Simulation summary

Calculations on a C atom (in a molecule with no bond to the surface; bonded to 2 N) of intact adsorbed 1,3-dimethylimidazol-2-ylidene on α-cristobalite SiO2(101) surface with 2.4 OSi(CH3)3 and 2.4 OH groups per nm² (surface coverage 0.61 nm⁻²) with HSE06 ΔSCF on r²SCAN+rVV10 geometries (remark: not checked against measurements; one of several forms of this termination) yield a C 1s binding energy shift with respect to the C atom bonded to 2 N in IMe vapour of 0.19 eV. With RPBE on r²SCAN geometries, we obtain for vacancy-assisted Ca migration in NbAl3 (I4/mmm, tetragonal) (substitutional on the Al site, paired with V_Al) (remark: not checked against measurements) a binding energy of the solute–vacancy pair (positive values mean binding) of 0.05 eV. With HSE06 on r²SCAN geometries, we obtain for a Ga atom (with a share of the trapped electrons; neighbours O at 1.89, 1.92 and 2.00 Å; nearest metal In at 2.75 Å; 1.61 Å from the defect) at an O vacancy with one H 2.3 Å away (charge -1; as H on metal; the missing O was bonded to 1 In, 2 Ga and 1 Zn; the metals nearest to the vacant site are Ga at 1.6 Å, In at 1.7 Å, Ga at 2.5 Å, Zn at 2.6 Å and In at 3.7 Å) in amorphous In-Ga-Zn oxide (In:Ga:Zn = 1:2:1) (remark: such values missed their lab check; a learned potential made the glass; metals trap two of the electrons, and in HSE06 such forms are almost never as stable as charge +1) a ⁷¹Ga quadrupole coupling C_Q (eQV_zz/h) of -23.1 MHz and an EFG asymmetry parameter η of 0.86. With rev-vdW-DF2//r²SCAN+rVV10, we obtain for the reaction WCl5 → WCl4* + Cl* (dissociative adsorption) on bare TiN(100) (1.16 nm² cell) (remark: not checked against measurements; its electronic state is in doubt) a ΔE_ads before reaction (negative if bound) of -5.18 eV and an energy of the product relative to the separated reactants of -5.25 eV. With r2SCAN, we obtain for an interface-adjacent As vacancy in the Al2O3/In0.5Ga0.5As(001) heterostructure with a cation-terminated In0.5Ga0.5As surface (In0.5Ga0.5As side of interface 1 (upper cation-terminated (001) face, against Al2O3), 7.9 Å deep, coordinated by 2 Ga + 2 In) (remark: one site in one model; one charge is only metastable; the defect moves or rebonds away from this site; not converged with the cell's size; the same calculation in HSE06 missed its lab check) an E(-1/-3) − E_V, with E_V of In0.5Ga0.5As of 0.82 eV and an E(-2/-3) − E_V, with E_V of In0.5Ga0.5As of 0.79 eV. With HSE06 on r²SCAN geometries, we obtain for a Ga atom (bonded to 4 O; 2.62 Å from the defect) at an O vacancy with one H 2.1 Å away (charge -1; as H on metal; the missing O was bonded to 2 In and 1 Ga; the metals nearest to the vacant site are Ga at 1.6 Å, In at 2.0 Å, In at 2.2 Å, In at 3.7 Å and Ga at 3.7 Å) in amorphous oxide of In and Ga in the atomic ratio 1:1 (remark: such values missed their lab check; a learned potential made the glass; it may ionize in a larger cell; metals trap two of the electrons, and in HSE06 such forms are almost never as stable as charge +1) a ⁷¹Ga quadrupole coupling C_Q (eQV_zz/h) of -20.3 MHz. With optB88-vdW//rev-vdW-DF2, we obtain for the dissociation of adsorbed SiF2CH3 into adsorbed CH3 and SiF2 on Si-terminated ZrSi2(021) (lattice parameters c < a < b) (remark: the same calculation in rev-vdW-DF2 missed its lab check) an activation energy from the adsorbed reactant of 1.68 eV. Calculations on oxidation of the Si-H bond of Si(OSiH3)(SiH3)2-H by H2O2 in aqueous HF-containing solution, Si(OSiH3)(SiH3)2-H modelling native SiOx on Si (3 extra explicit H2O, preassociated etchant at 1 mol/L, multistep oxidation) with LC-ωPBE-D3(BJ)/SMD//B3LYP-D4 (remark: this method missed its lab check) yield a free energy of the pre-reaction complex with respect to the isolated reactants at 25 °C of 25.9 kJ/mol, a free energy of activation from the separated reactants to the first transition state at 25 °C (Si–O bond formation with 3 hydrogen transfers) of 74.2 kJ/mol, a Gibbs free energy change for forming the intermediate adduct from the separated reactants at 25 °C of 74.0 kJ/mol, a Gibbs free energy of TS2 (H–O formation, Si–H and O–O cleavage, H transfer) relative to the separated reactants at 25 °C of 127.8 kJ/mol and a ΔG_PC relative to isolated reactants (T = 25 °C) of -422.8 kJ/mol. Calculations on a Cl atom (in ClH2Si; bonded to Si; accepting an H bond from O) of reacted SiH2Cl2 (split into ClH3OSi (with OH from the slab, with no bond to the surface) and Cl (on Al)) on hydroxyl-terminated alpha-Al2O3(0001) with 5.1 terminal and 5.1 bridging OH groups per square nanometer (surface coverage 0.73 nm⁻²) with PBEsol ΔSCF on r²SCAN+rVV10 geometries (remark: its lab check passed, but had no case like this; other products may be lower) yield a Cl 2p3/2 binding energy (referenced to the vacuum level of the adsorbate-free surface, calibrated to one measured line) of 205.21 eV. Calculations on antimony in place of an tantalum atom in amorphous Cu50Ta50 (mean value over the sites sampled) with r2SCAN (remark: this method missed its lab check; a learned potential made the glass; only 2 sites gave a value; sites were chosen for an easy hop of the host's atom) yield a vacancy-hop activation energy relative to Ta self-diffusion (migration barrier difference minus binding energy) of -0.37 eV. Calculations on C2H5 adsorbed on Al-terminated D023-ZrAl3(110) with rev-vdW-DF2 (remark: this method missed its lab check) yield a formation energy ΔE_f with respect to gaseous CH4 and H2 of 0.95 eV. Calculations on the elementary step SiHCl3* → SiHCl2* + Cl* on the Si termination of TaSi2(10-12) at 6.5 nm⁻² I precoverage (slab area 1.53 × 10⁻¹⁴ cm² per cell) with RPBE//rev-vdW-DF2 (remark: the surface itself rearranges; an adsorbed state may be short-lived; the layer rearranges into a higher form than its reference, and a lower one may exist; the search may have missed a lower arrangement of the layer; the reactant is unbound in this method, so this means little) yield an activation energy from the adsorbed reactant of 3.85 eV.